Simulation summary

Ga2V2S5 (P-3m1)
functional: r2SCAN
cell volume per atom: 20 Å³/atom

ordered In0.5Al0.5Bi (P-4m2)
functional: r2SCAN+rVV10
cell volume per atom: 35 Å³/atom

RhZrTe4 (P2/m)
functional: r2SCAN+rVV10
cell volume per atom: 28 Å³/atom

Ba4Mn6BiSbAs6 (Immm)
functional: r2SCAN
cell volume per atom: 26 Å³/atom